formula; symmetry; theory; net magnetization [μB per atom]
Cr5B2P; No. 140; r2SCAN; 0.51
AgNi(SO4)2; No. 2; r²SCAN+U; 0.00
TiFe3C; Pm-3m; r2SCAN; 0.35
CsPuBr2Cl6; No. 2; r²SCAN+rVV10; 0.30
KFeRhCl6; No. 149; r²SCAN+U+rVV10; 0.44
La3ScIn2; Ibam; r2SCAN; 0.37
CdMnO3; R-3; r²SCAN+U; 0.60
Ag3O2(CO3)2; No. 14; r2SCAN; 0.00
Na3Li2Co3N3; No. 189; r2SCAN; 0.00
Na3LiNiSeO6; No. 5; r²SCAN+U; 0.17
K2Cu(CO3)2; No. 43; r²SCAN+U; 0.09
Sr3InO; No. 221; r²SCAN+rVV10; 0.00